Computed values

Calculations on ZrTiSi2 (Pmc21) with LDA yield a longest distance from Zr to its first shell of neighbours of 2.842 Å. Calculations on LuYZrTa (#25) with r²SCAN yield a longest distance from Zr to its first shell of neighbours of 3.581 Å. With PBEsol, we obtain for ZrTi5N6 (#12) (+1.2% uniaxial deformation along [010]) a longest distance from Zr to its first shell of neighbours of 2.197 Å and a mean transverse strain of -0.301 %. Calculations on CaZrCo4Si4 (C2/m) (-2.25% uniaxial strain along [010]) with PBEsol yield a longest distance from Zr to its first shell of neighbours of 3.093 Å and a mean transverse strain of 0.701 %. With r²SCAN, we obtain for ZrSi2O6 (#21) (+3.6% (001) biaxial strain) a longest distance from Zr to its first shell of neighbours of 1.963 Å and a strain normal to the (001) plane of -4.851 %. With r²SCAN, we obtain for polar orthorhombic zirconia (+1.2% uniaxial deformation along [100]) a longest distance from Zr to its first shell of neighbours of 2.294 Å and a mean transverse strain of -0.270 %. With PBEsol, we obtain for ordered Zr0.5Ti0.5Si0.5Ge0.5 (#6) (-1.5% (001) biaxial strain) a longest distance from Zr to its first shell of neighbours of 2.910 Å and a strain normal to the (001) plane of 1.420 %. With PBEsol, we obtain for ZrGeO4 (zirconium germanate) (#65) (P = 3 GPa) a longest distance from Zr to its first shell of neighbours of 2.101 Å and a change in volume of -1.333 %.